PBEsol gives a slab model of the (010) surface of Ta5Sn (about 14 Å thick ({110} on the underlying cubic axes), with Nb for the outermost Ta) a work function of 4.79 eV.
vdW-DF3-opt1 predicts that a slab model of the (110) surface of NbPd2 (about 9 Å thick, with Ta for the outermost Nb) has a work function of 5.02 eV.
HSE06 predicts that Pt2Sn3(10-11) (R-3c, No. 167) (5.6 Å film) has a work function of 4.58 eV.
PBEsol gives a slab model of the (11-20) surface of ScVB4 (about 8 Å thick, with Ti for the outermost Sc) a work function of 5.09 eV.